DFT results

CsTlTiF6 in P3m1; DFT (PBEsol) (remark: doubtful: the cell and its end members may not have kept one structure); energy of mixing from Tl2TiF6 and Cs2TiF6 in the P-3m1 structure 4.540 meV/atom